{"formula": "Se_S in a puckered GeS single layer without substrate", "xc": "HSE06", "remark": "such sites, shapes and spins missed their lab check", "net spin magnetic moment (q = +2) [μB]": 0.0, "d_NN(Se–Ge), q = +2 [Å]": 2.41, "Bader charge of the Se atom in charge state +2 [e]": -0.61, "net spin magnetic moment (q = +1) [μB]": 1, "d_NN(Se–Ge), q = +1 [Å]": 2.52, "Bader charge of the Se atom in charge state +1 [e]": -0.71}
{"formula": "reaction in which Br2 in water oxidizes the cadmium–selenium bond of the CdSe model cluster Cd(OH)(H2O)2-SeH", "case": "stepwise oxidation mechanism, 3 additional explicit waters, etchant concentration 1 mol/L", "xc": "ωB97M-V/SMD//B3LYP-D4", "remark": "this method missed its lab check; includes the metal's uptake of water; the metal may hold too few waters", "free energy of the pre-reaction complex with respect to the isolated reactants at 25 °C [kJ mol⁻¹]": 8.3, "G(INT2) − G(separated reactants), bond intact, oxidant split, no new ligand other than H2O on the metal, 25 °C [kJ mol⁻¹]": -86.6, "Gibbs energy of the third intermediate relative to the separated reactants (with the bond whole and no new group other than water on the metal after the oxidant has split, 25 °C) [kJ/mol]": -97.9, "TS4 Gibbs free energy w.r.t. reactants at infinite separation (Cd–Br bond making, 25 °C) [kJ mol⁻¹]": -92.4, "Gibbs energy of the fourth intermediate relative to the separated reactants (with the bond whole and a new group other than water on the metal after the oxidant has split, 25 °C) [kJ/mol]": -108.2, "product-complex free energy at 25 °C, referenced to the free reactants [kJ mol⁻¹]": -168.4}
{"formula": "amorphous 1:4:1 indium-gallium-zinc oxide", "case": "O atom (bonded to 2 Ga and 1 Zn; 3.02 Å from the defect) at an O vacancy holding one H (charge -1; as H on metal; the missing O was bonded to 3 Ga and 1 Zn; nearest metals Ga at 1.5 Å, Ga at 1.8 Å, Zn at 2.2 Å, Ga at 2.4 Å and Zn at 3.4 Å)", "xc": "r2SCAN", "remark": "such values missed their lab check; a learned potential made the glass; it may ionize in a larger cell; metals trap two of the electrons, and in HSE06 such forms are almost never as stable as charge +1", "oxygen-17 quadrupolar coupling C_Q [MHz]": 6.67, "η (EFG)": 0.42}
{"formula": "bare Pnma-NiSi(010) (shortest cell edge along b)", "case": "N atom (bonded to 3 C, and to Si of the surface) of intact adsorbed NMe3, coverage = 0.89/nm2", "xc": "PBEsol ΔSCF on r²SCAN+rVV10 geometries", "remark": "its lab check passed, but had no case like this; the thin slab distorts; the surface is metastable, as it has a lower form", "N 1s binding energy (referenced to the Fermi level, calibrated to one measured line) [eV]": 401.19}
{"formula": "Bi3SbTe6", "sg": "R-3m", "case": "interstitial H, an ordered alloy, in the growth that favours it most, with chemical potentials relative to the elements of -0.71 eV for H", "xc": "r²SCAN+rVV10 with HSE06 band edges", "remark": "a lower state may be missing; not checked against measurements", "charge-state +1 formation energy (E_F at the VB maximum) [eV]": 1.18, "charge-state 0 formation energy (E_F at the VB maximum) [eV]": 1.85, "charge-state -1 formation energy (E_F at the VB maximum) [eV]": 2.10, "defect formation energy E^f for a mid-gap Fermi level [eV]": 1.53}
{"formula": "Au adatom at a close-packed step edge on Au(100)", "xc": "r²SCAN+rVV10", "first-neighbor distance to Au at the foot of the step [Å]": 2.72, "q_Bader at the step foot [e]": -0.07, "absolute Hirshfeld spin magnetic moment at the base of the step [μB]": 0.00}
{"formula": "amorphous 2:1:1 indium-gallium-zinc oxide", "case": "H atom (neighbours In at 1.80 Å (which has 4 O), In at 1.93 Å (5 O); nearest O at 2.66 and 2.67 Å) at an O vacancy holding two H (charge 0; as two H on metals; the missing O was bonded to 3 In; nearest metals In at 1.9 Å, In at 2.1 Å, In at 2.3 Å, In at 3.1 Å and Ga at 3.4 Å)", "xc": "r2SCAN", "remark": "such values missed their lab check, which had only other elements; a learned potential made the glass", "²H quadrupolar coupling constant (C_Q) [MHz]": 0.067, "η (EFG)": 0.21}
{"formula": "amorphous 1:1:2 indium-gallium-zinc oxide", "case": "O atom (bonded to 1 In and 3 Zn; 3.53 Å from the defect) at an O vacancy (charge 0; the missing O was bonded to 2 In and 2 Zn; nearest metals Zn at 1.6 Å, In at 1.9 Å, In at 2.4 Å, Zn at 2.6 Å and Ga at 3.3 Å)", "xc": "r2SCAN", "remark": "such values missed their lab check; a learned potential made the glass", "oxygen-17 quadrupolar coupling C_Q [MHz]": 2.87, "η (EFG)": 0.05}
{"formula": "Co", "sg": "Fm-3m", "case": "in tension along [110], other stresses relaxed", "xc": "PBEsol", "remark": "past the first instability in PBEsol", "volume change at 6.2% tensile strain [%]": 2.3, "volume change at 7.5% tensile strain [%]": 2.6, "volume change at 8.6% tensile strain [%]": 2.7, "volume change at 10% tensile strain [%]": 2.9, "volume change at 12.5% tensile strain [%]": 2.6}
{"formula": "In-Zn-O in the amorphous phase (In:Zn at. ratio 5:1)", "case": "O atom (bonded to 3 In; 2.61 Å from the defect) at interstitial H (charge +1; as a hydroxyl; nearest metals In at 2.4 Å, In at 2.6 Å, Zn at 2.8 Å, In at 2.8 Å and In at 2.8 Å)", "xc": "LAK on r²SCAN geometries", "remark": "such values missed their lab check; a learned potential made the glass", "oxygen-17 quadrupolar coupling C_Q [MHz]": 4.40}
{"formula": "theta-aluminum oxide", "case": "aluminum vacancy next to a hafnium dopant on an aluminum site, charge 0, spin 1, on the Al site with 4 O at a mean 1.77 Å and the Al site with 4 O at a mean 1.77 Å, about Cs symmetry, nucleus: Al with 4 O at 1.75 to 1.79 Å, 3.19 Å from the atom with the most spin, mean of 2 alike", "xc": "HSE06", "remark": "the ground state is unsure; the isotropic part lacks core polarization", "smallest-magnitude principal component of A(²⁷Al) [MHz]": -1.14, "principal ²⁷Al hyperfine coupling of second-largest magnitude [MHz]": -2.00, "largest-magnitude principal value of the ²⁷Al hyperfine tensor [MHz]": -2.14}
{"formula": "gas-phase dissociation Te(NH2)(OtBu)⁻ → Te(NH2) + OtBu⁻", "xc": "ωB97M-V//ωB97X-D3(BJ)", "remark": "not checked against measurements", "dissociation energy at 0 K [eV]": 1.22}